According to r²SCAN+U, Ca2MnNpO6 [R-3, #148] has an average Ca Bader charge of 1.61 e, an average Mn Bader charge of 1.63 e, an average Np Bader charge of 2.71 e and an average O Bader charge of -1.26 e. At the r²SCAN+rVV10 level, LaCuSe2 [P2_1/c, #14] shows an average La Bader charge of 1.82 e, an average Cu Bader charge of 0.36 e and an average Se Bader charge of -1.09 e.